First-principles data

Q: What does r2SCAN meta-GGA give for the (100) surface plane of Cu2GePd5 [Pbam]?
A: The surface formation energy is 1.58 J/m².

Task: estimate the r²SCAN+rVV10 result for Ge2Pd6S [P-62m].
Answer: average volume per atom 14.7 Å³/atom

Task: estimate the r²SCAN+D4 result for HfMoTe4 [Pmn2_1].
Answer: net magnetization 0.00 Bohr magnetons per atom

Task: estimate the r²SCAN+rVV10 result for GeP2Zn [R3m].
Answer: E_f -0.19 eV/atom
In experiments on GeP2Zn (I-42d), the formation enthalpy is -0.251 eV/atom.